## Zr$_4$C$_2$O (C2/m)
DFT-PBEsol results
density of states within about 0.2 eV of the Fermi level: 0.353 states/eV per atom
shear modulus (Hill average): 109.2 GPa
Young's modulus (Hill average): 272.2 GPa
Poisson's ratio (Hill average): 0.247
longitudinal speed of sound in a polycrystal: 6.914 km/s
transverse speed of sound in a polycrystal: 4.010 km/s

## BiBO$_3$ (P2$_1$/c), Hf$_\text{Bi}$, site fraction 1/8
DFT-PBEsol results
remark: doubtful: two programs disagree under PBEsol
substitution energy: -4.38 eV

## BaSrIrGa (R3m)
DFT-PBEsol results
formation energy: -0.40 eV per atom

## Zr$_2$SnPtSe$_8$ (P3m1), P$_\text{Se}$ (site 3 of 8), site fraction 1/32
r2SCAN+D3(BJ) results
lattice constant a: 3.777 Å
lattice constant c: 23.56 Å
mean distance from the doped site to its 3 nearest neighbours: 2.545 Å
change in volume per atom: -1.433 %